DFT results

Q: What does r2SCAN meta-GGA give for CLa₄Pb₂ (I4/mmm, no. 139)?
A: The bulk modulus B is 54 GPa.

Task: estimate the r2SCAN+rVV10 result for a neutral cadmium vacancy in Cd₃MgS₄ (P-43m, no. 215).
Answer: ΔM_tot per vacancy 0.00 Bohr magnetons

Task: estimate the r2SCAN+rVV10 result for BiScZr₂ (I-4, no. 82).
Answer: shear modulus μ 41 GPa and E-modulus 106 GPa

Task: estimate the r2SCAN meta-GGA result for Co3GaN (Pm-3m).
Answer: ρ_calc 8.39 g/cc, formation energy with respect to competing phases 180 meV atom⁻¹, cohesive energy Ec 4.44 eV per atom and total density of states (TDOS) at EF 0.34 per eV per atom

Q: What does r2SCAN meta-GGA give for La2CuAl7 (P4mm)?
A: The ρ_calc is 4.33 g/cc, the formation energy with respect to competing phases is -2 meV atom⁻¹, the cohesive energy Ec is 4.15 eV per atom and the total density of states (TDOS) at EF is 0.27 per eV per atom.

Task: estimate the HSE06 hybrid DFT result for BiBrO₃Ti (C2/m, no. 12).
Answer: theoretical direct band gap 3.49 eV and theoretical band-gap energy (incl. SOC) 2.97 eV

Q: What does r2SCAN meta-GGA give for AlCTa₂ MAX phase (P6₃/mmc, no. 194) (remark: −1.74 eV on another face)?
A: The r²SCAN adsorption energy of CO is -2.917 eV.

Task: estimate the r2SCAN meta-GGA result for a (01-18)-oriented CN₃Zr₄ surface (R-3m, no. 166) (remark: on (01−18), O next to Zr, H to C).
Answer: dissociative chemisorption energy of H₂O with fragments on neighbouring sites at the r²SCAN level -1.40 eV